DFT results

Ca1 Sc1 Se2 (P4/nmm), Vac(Se)⁰ center (next to 5 Ca and 1 Sc), 32-site supercell / r²SCAN+SOC / density of states within about 0.4 eV of the Fermi level: 0.411 states/eV per atom
L12 FePd3 / MGGAC (remark: doubtful: the average over energy may be far from the value at the Fermi level itself, and can even change the other way) / density of states within about 0.4 eV of the Fermi level: 0.709 states/eV per atom / spin polarisation near the Fermi level: -49.81 %
Pt2 Se10 Sn2 Ta1 (P-3m1) / r2SCAN / density of states within about 0.4 eV of the Fermi level: 0.196 states/eV per atom
Au1 N1 Pt1 Sr2 (P4/mmm), Vac(N)⁰ center, 30-site supercell / r2SCAN / density of states within about 0.4 eV of the Fermi level: 0.447 states/eV per atom